DFT results

We ran r²SCAN+rVV10 on a freestanding Al2O3 thin film with (-201) surfaces and 6 cation layers derived from the bulk θ structure (C2/m) (indexed with a = 11.8 Å, b = 2.9 Å, c = 5.6 Å, (2×1) slab, each surface with 2 adsorbed H2O per 41 Å²) (remark: not checked against measurements) and found that its mean d(M–O_3c) at the surface is 1.81 Å, its average Bader charge of 3-fold coordinated surface O is -1.67 e, its mean surface M–(μ_1-OH) distance is 1.71 Å, its mean Bader charge qB of surface OH ligands bound to 1 metal centre is -0.83 e, its mean d(M–OH) for surface OH bonded to 3 cations is 1.98 Å and its ⟨q_Bader⟩ of μ_3-OH at the surface is -0.85 e.
We ran r²SCAN+rVV10 on a free-standing (001) film of 2 cation layers cut from polar orthorhombic (Pca21) ZrO2 (polar axis c, with 2 H2O taken up on each face per 27 Å² cell) (remark: not checked against measurements; it may have no barrier to the lower form; only metastable) and found that its mean M–(μ_3-O) bond distance on the face with negative bound charge is 2.11 Å, its mean atoms-in-molecules (AIM) charge per O atom bonded to 3 cations at the negative (P−) polar face is -1.30 e, its mean bond distance to the cations for 2-coordinate OH on the negatively polarised face is 2.23 Å and its average net Bader charge of 2-fold cation-coordinated OH at the negative polar surface is -0.68 e.